Computed values

[r2SCAN+D3(BJ)-ATM] SrBiO2Br (space group P21/m): E_form = -2.20 eV atom⁻¹
[r2SCAN] Ni7Cu2 (space group P-62m, No. 189), neutral Ni-on-Cu antisite defect (NiCu), supercell of 27 atoms: mean outward displacement of first-shell atoms from the defect site = -0.016 Å, displacement d_max of the most displaced host atom = 0.021 Å
[LDA] CaMg2Cu4(100) (space group I4/mcm, No. 140), 7.7 Å thick film (remark: doubtful): near-Fermi-level density of states (DOS, window half-width ≈ 0.2 eV) = 0.342 states/eV per atom
[PBEsol] delafossite silver indium oxide(10-10) (space group R-3m, No. 166), 4.7 Å thick film: workfunction = 5.48 eV
[PBEsol] V2FePt6 (space group P-62m, No. 189) (remark: not the ground state): near-Fermi-level density of states (DOS, window half-width ≈ 0.2 eV) = 0.775 states/eV per atom, electron spin polarization in an energy window around E_F = -2.42 %, modulus of rigidity (Hill average) = 96.04 GPa, VRH Young's modulus = 256.8 GPa, elastic stiffness constant C11 = 417.5 GPa, elastic stiffness constant C12 = 204.3 GPa
[PBEsol] Li2BaCaP2(11-20) (space group P-3m1, No. 164), 4.4 Å thick film: CBM depth below vacuum = 2.29 eV
[BEEF-vdW] Cu5Sb (space group C2/m, No. 12), Bi substitutional on Sb (BiSb), substitution level 1/6 (remark: doubtful: it includes the strain energy of another functional's geometry): substitution energy E_sub = 0.65 eV
[r2SCAN] Ru2AgCu3(110) (space group Amm2, No. 38), 4.4 Å thick film: average distance from each atom to its closest neighbor = 2.391 Å, film thickness (nucleus to nucleus) = 3.059 Å, closest atom–atom distance = 2.201 Å